Calculated properties

We ran LAK on r²SCAN geometries on an O atom (bonded to 2 Ga and 1 Zn; 2.92 Å from the defect) at interstitial H (charge -1; as a hydroxyl; nearest metals Zn at 2.6 Å, In at 2.8 Å, Ga at 2.9 Å, Ga at 2.9 Å and In at 3.1 Å) in amorphous InGaZnO4 of low density (5.53 g/cm³) (remark: such values missed their lab check; a learned potential made the glass; it may ionize in a larger cell; metals trap two of the electrons, and in HSE06 such forms are almost never as stable as charge +1) and found that its NQCC C_Q for ¹⁷O is -4.98 MHz.